Computed values

Ti substituting for Mo in amorphous MoN, mean over sites by DFT (r2SCAN) (remark: not checked against measurements; a learned potential made the glass; only 2 sites gave a value; sites were chosen for an easy hop of the host's atom) → Eb(solute–V_Mo), neighbouring pair, positive for attraction 0.20 eV, vacancy-hop activation energy relative to Mo self-diffusion (migration barrier difference minus binding energy) -0.61 eV